bare GaN(10-10), ordered monolayer of the carboxylic acid C3H6O2 (R-COOH → RCOO* + H*, R = ethyl, H* on a surface anion), 3.04 molecules per nm², 1 per cell / BEEF-vdW on rev-vdW-DF2 geometries (remark: not checked against measurements) / energy of reaction per attached molecule starting from the unfunctionalised substrate and the gas (negative if downhill) -3.29 eV
clean rhenium (0001) surface, ordered monolayer of the amine C12H27N (R-NH2 → RNH2*, R = dodecyl), 3.81 molecules per nm², 1 per cell / BEEF-vdW on rev-vdW-DF2 geometries (remark: not checked against measurements) / energy of reaction per attached molecule starting from the unfunctionalised substrate and the gas (negative if downhill) -1.39 eV / bare-surface work function Φ0 5.24 eV